{"formula": "Ir8Te5S7", "sg": "P1", "case": "+2.4% biaxial strain in the (001) plane", "xc": "HSE06 hybrid DFT", "calculated band gap [eV]": 0.5}
{"formula": "hexagonal CoSbSr", "sg": "P6₃/mmc", "case": "on the lattice of SrPdSb", "xc": "PBEsol+SOC", "calculated band gap [eV]": 0.0}
{"formula": "monoclinic Cl₂HfI₄Zr", "sg": "C2", "case": "-1% biaxial strain in the (001) plane", "xc": "DFT-LDA", "calculated band gap [eV]": 0.0}
{"formula": "monoclinic Ge₄NiPd₅", "sg": "Pm", "case": "-0.75% uniaxial strain along [100]", "xc": "HSE12s", "calculated band gap [eV]": 0.0}
{"formula": "orthorhombic AlGaSSe₂", "sg": "Imm2", "xc": "DFT (PBEsol)", "calculated band gap [eV]": 1.8}
{"formula": "triclinic C₇H₉NO₂S", "sg": "P1", "xc": "rVV10", "calculated band gap [eV]": 3.9}
{"formula": "trigonal GeHfO₆Zr", "sg": "P3m1", "xc": "DFT (PBEsol)", "calculated band gap [eV]": 2.1}
{"formula": "hexagonal GaNi₂Y", "sg": "P6₃/mmc", "xc": "PBEsol+DMFT", "calculated band gap [eV]": 0.0}